{"formula": "CoRh2Zn", "sg": "P4/mmm", "xc": "HSE06", "volume [Å³ per atom]": 13.3}
{"formula": "K2MgZnAs2", "sg": "P-4m2", "xc": "PBEsol", "remark": "doubtful", "hole eff. mass (directional harmonic avg.) [m₀]": 0.482}